DFT results

1. bare W(110), bis(cyclopentadienyl)dihydridomolybdenum adsorbed on a full inhibitor layer of (dimethylamino)trimethylsilane (bound by SiMe3(NMe2) → SiC5H14N* + ½ H2; 2.0 per nm²), less one molecule per cell,, 1.48 nm² cell: r2SCAN+rVV10 shortest distance from the molecule's C to the surface's W 2.09 Å, shortest distance from the molecule's Mo to the surface's W 2.57 Å, elevation of the precursor's Mo above the highest non-hydrogen atom of the undisturbed layer -2.7 Å, net Bader charge on the adsorbed molecule -1.85 e